{"formula": "Nb1 O4 V1", "sg": "I4_1md", "xc": "DFT (PBEsol)", "volume [Å³/atom]": 10.8}
{"formula": "NaInO2 (sodium indate)", "sg": "R-3m", "xc": "MACE-MPA-0 (machine-learned potential)", "volume [Å³/atom]": 15.8}
{"formula": "Sn2STe", "sg": "C2/m", "case": "on the lattice of Pb2STe", "xc": "DFT (PBEsol)", "mean distance to the nearest neighbour [Å]": 2.871, "mean distance from the Sn site to its 6 nearest neighbours [Å]": 3.098}
{"formula": "LaBiAl2O6", "sg": "P4/mmm", "xc": "DFT (PBE)", "remark": "doubtful", "hole mass (harmonic mean over directions) [m_e]": 1.253}
{"formula": "Al1 Ga1 N2", "sg": "P3m1", "case": "biaxially strained by -0.5% in the (0001) plane", "xc": "GW (G0W0@PBE)", "calculated band gap [eV]": 4.16}
{"formula": "Ga6 N5 P1", "sg": "Cm", "case": "uniaxial strain ε = +4.5% along [010]", "xc": "MACE-MPA-0 (machine-learned potential)", "volume [Å³/atom]": 13.4}
{"formula": "Hf2 O8 Si1 Sn1", "sg": "Immm", "xc": "MACE-MPA-0 (machine-learned potential)", "bulk modulus [GPa]": 203}
{"formula": "IrTe2", "sg": "P-3m1", "xc": "PBE+D3(BJ)", "density of states within about 0.2 eV of the Fermi level [states/eV per atom]": 0.569, "mean Fermi velocity [10⁵ m/s]": 6.113, "energy relative to the pyrite structure [meV/atom]": -3.310}
{"formula": "WC-type NbN", "sg": "P-6m2", "case": "-3% biaxial strain in the (0001) plane", "xc": "r2SCAN meta-GGA", "strain normal to the (0001) plane [%]": 1.130}
{"formula": "C2 Ge2 Mo3 Pb1", "sg": "Cmm2", "xc": "DFT (PBE)", "volume [Å³/atom]": 19.0}
{"formula": "K2SbNbO6", "sg": "P4/mmm", "case": "-2.4% biaxial strain in the (001) plane", "xc": "DFT (PBEsol)", "energy relative to the unstrained cell [meV/atom]": 22.56, "mean in-plane stress, positive in tension [GPa]": -12.00}
{"formula": "Bi1 Cs2 Cu1 I6", "sg": "P4/mmm", "xc": "DFT (PBE)", "volume [Å³/atom]": 45.1}
{"formula": "Sr3Co8Tl2Sn", "sg": "Pnnm", "xc": "DFT (PBE)", "lattice constant a [Å]": 10.65, "lattice constant b [Å]": 12.55, "lattice constant c [Å]": 4.169}
{"formula": "cinnabar mercury telluride", "sg": "P3_121", "case": "under 1 GPa", "xc": "PW91", "lowest optical phonon at the zone centre (negative if imaginary) [cm⁻¹]": 32.69}
{"formula": "Lu3 Te4 Zr1", "sg": "Pm-3m", "xc": "r2SCAN meta-GGA", "formation energy [eV/atom]": -1.08}
{"formula": "HfV2TiO8", "sg": "Pm", "case": "at 8 GPa", "xc": "r2SCAN meta-GGA", "largest spin moment on one atom [μB]": 1.043}